one Ti atom on free-standing pristine monolayer 1H-WS2 by r2SCAN+rVV10 (remark: this method missed its lab check) => energy relative to the free atom (at the transition state for passing through) 1.08 eV, energy relative to bulk Ti (at the transition state for passing through) 5.96 eV
one Hf atom on a perfect GaSe monolayer without a substrate by r2SCAN+rVV10 (remark: this method missed its lab check; the highest hop lies on one face, not in the crossing) => energy relative to the free atom (at the transition state for passing through) -0.98 eV, energy relative to bulk Hf (at the transition state for passing through) 5.70 eV
Mo adatom on free-standing single-layer hexagonal BN with a four-atom vacancy (one N plus its three nearest neighbours) whose 6 rim atoms are singly H-terminated by r2SCAN+rVV10 (remark: this method missed its lab check) => energy relative to the free atom (at the transition state for passing through) 1.58 eV, energy relative to bulk Mo (at the transition state for passing through) 7.57 eV, energy relative to an adatom on the pristine sheet (at the transition state for passing through) 1.83 eV
one Au atom on a free-standing graphene membrane with an O-substituted one-ring nanopore (6 C atoms missing, 6 rim atoms replaced by O) by HSE06+rVV10 on r2SCAN+rVV10 geometries (remark: the same calculation in r2SCAN+rVV10 missed its lab check; the saddle is unconfirmed) => energy relative to the free atom (at the transition state for passing through) 0.05 eV, energy relative to an adatom on the pristine sheet (at the transition state for passing through) 0.36 eV
free-standing monolayer 1T-PtSe2 with one Pt vacancy and one adsorbed Na atom by RPBE on r2SCAN+rVV10 geometries (remark: the same calculation in r2SCAN+rVV10 missed its lab check) => energy relative to the free atom (at the transition state for passing through) -1.29 eV, energy relative to an adatom on the pristine sheet (at the transition state for passing through) -0.06 eV
K adatom on a free-standing 1T-SnS2 monolayer with a nearest-neighbour S divacancy across the layer, one vacancy in the top and one in the bottom face by HSE06+rVV10 on r2SCAN+rVV10 geometries (remark: the same calculation in r2SCAN+rVV10 missed its lab check; the highest hop lies on one face, not in the crossing) => energy relative to the free atom (at the transition state for passing through) -1.12 eV, energy relative to an adatom on the pristine sheet (at the transition state for passing through) 1.45 eV
one Sb atom on a freestanding ML h-BN membrane with a tetra-vacancy (N site and its three nearest-neighbour sites empty) by HSE06+rVV10 on r2SCAN+rVV10 geometries (remark: the same calculation in r2SCAN+rVV10 missed its lab check; the top is a crossing of two electronic states) => energy relative to the free atom (at the transition state for passing through) -6.90 eV, energy relative to an adatom on the pristine sheet (at the transition state for passing through) -6.72 eV
one W atom on free-standing pristine monolayer 1H-WSe2, at 2% biaxial tension by r2SCAN+rVV10 (remark: this method missed its lab check; the top is a crossing of two electronic states) => energy relative to the free atom (at the transition state for passing through) -0.96 eV, energy relative to bulk W (at the transition state for passing through) 7.40 eV
one W atom on free-standing monolayer 1T-PtS2 with two S vacancies, one in each face and as close as they can be by RPBE on r2SCAN+rVV10 geometries (remark: the same calculation in r2SCAN+rVV10 missed its lab check; the empty opening is metastable) => energy relative to the free atom (at the transition state for passing through) -5.47 eV
one In atom on free-standing pristine monolayer 1T-HfSe2 by rev-vdW-DF2 on r2SCAN+rVV10 geometries (remark: the same calculation in r2SCAN+rVV10 missed its lab check; may not be converged) => energy relative to the free atom (at the transition state for passing through) 2.21 eV
free-standing monolayer 1T-PtSe2 with one Pt vacancy and one adsorbed Au atom by RPBE on r2SCAN+rVV10 geometries (remark: the same calculation in r2SCAN+rVV10 missed its lab check) => energy relative to the free atom (at the transition state for passing through) -0.76 eV, energy relative to an adatom on the pristine sheet (at the transition state for passing through) -0.06 eV
lone Zr atom on a substrate-free pristine 1H-MoTe2 single layer by r2SCAN+rVV10 (remark: this method missed its lab check; the top is a crossing of two electronic states) => energy relative to the free atom (at the transition state for passing through) -1.74 eV, energy relative to bulk Zr (at the transition state for passing through) 4.21 eV
one Ti atom on free-standing monolayer 1H-NbS2 with two S vacancies, one in each face and as close as they can be by r2SCAN+rVV10 on rev-vdW-DF2 geometries (remark: this method missed its lab check; noisy, as this method makes the sheet falsely magnetic) => energy relative to the free atom (at the transition state for passing through) -3.89 eV, energy relative to an adatom on the pristine sheet (at the transition state for passing through) 2.26 eV
Ti/1T-TiS2 monolayer with one upper-face S monovacancy (one Ti atom, no substrate) by RPBE on r2SCAN+rVV10 geometries (remark: the same calculation in r2SCAN+rVV10 missed its lab check) => energy relative to the free atom (at the transition state for passing through) -3.45 eV, energy relative to an adatom on the pristine sheet (at the transition state for passing through) 1.88 eV